First-principles data

| crystal | case | functional | remark | result |
|---|---|---|---|---|
| Ge•(O₂Ge) dangling bond near the Ge(001)/GeO₂ boundary in interface model 2 | 1.1 Å into the amorphous GeO2 from interface 1, total charge 0, reaction: Ge-H + H′2 → Ge-H′ + HH′ | r²SCAN+rVV10 | one path at one site in one model; not checked against measurements | initial-state energy relative to the isolated neutral passivated site and gas-phase H₂ -0.05 eV; ETS − [E(neutral passivated site) + E(H₂, gas)] 2.67 eV; product-state energy referenced to the isolated neutral passivated defect and gaseous H₂ 0.42 eV |
| DB_In (back bonds to 2 P + 1 O) near the Al₂O₃/InP interface on the In-terminated (001) face of InP | 0.4 Å into the InP from interface 2, the lower cation-terminated (001) face of InP against Al2O3, total charge 0, reaction: In-H + H′2 → In-H′ + HH′ | RPBE | one path at one site in one model; not checked against measurements | initial-state energy relative to the isolated neutral passivated site and gas-phase H₂ 0.39 eV; ETS − [E(neutral passivated site) + E(H₂, gas)] 1.03 eV |
| Ga dangling bond back-bonded to three N atoms near the HfO₂/GaN(0001) interface | 0.7 Å into the GaN from interface 1, the Ga face, (0001), of GaN against HfO2, total charge 0, reaction: Ga-H + H′2 → Ga-H′ + HH′ | r²SCAN+rVV10 | one path at one site in one model; not checked against measurements | initial-state energy relative to the isolated neutral passivated site and gas-phase H₂ 0.35 eV; ETS − [E(neutral passivated site) + E(H₂, gas)] 1.87 eV; product-state energy referenced to the isolated neutral passivated defect and gaseous H₂ 0.35 eV |
| Si₀.₅Ge₀.₅(001)/SiO₂ interface with Si₀.₅Ge₀.₅ pseudomorphically strained to Si | Si dangling bond (backed by two Si and one Ge, a centre of the Pb family) near the interface, 0.9 Å into the Si0.5Ge0.5 from interface 1, total charge 0, reaction: Si-H + H′2 → Si-H′ + HH′ | HISS | one path at one site in one model; the same calculation in HSE06 missed its lab check | initial-state energy relative to the isolated neutral passivated site and gas-phase H₂ 0.11 eV; ETS − [E(neutral passivated site) + E(H₂, gas)] 2.80 eV |